Computed values

HSE06 gives Al5O6(NO2)(OH)2 in P-1 a calculated band gap of 4.50 eV.

HSE06 gives RuIr2ZnGa2SnGe in Pnn2 a calculated band gap of 0.18 eV.

DD-r²SCANH with spin-orbit coupling gives Rb3K3BaHfNb6O21 in R3 a calculated band gap of 4.36 eV.

r2SCAN predicts that LaHS in P6_3/mmc has a calculated band gap of 2.68 eV.